Formula, Functional, Remark, Next-level splitting [meV]
GaP with 1×10¹³ cm⁻³ Mg at +0.5% strain, VASP (r2SCAN), the next with an even envelope, 28.9
Si with 1×10¹⁶ cm⁻³ Ga, VASP (PBEsol), the next with an even envelope, 0
GaAs with 4×10¹⁴ cm⁻³ Si at +0.3% strain, VASP (r2SCAN), the next with an even envelope, 12.2
"InP (dopant: Cd, doping level: 1×10¹³/cm³, strain: +0.58%)", VASP (r2SCAN), the next with an even envelope, 27.3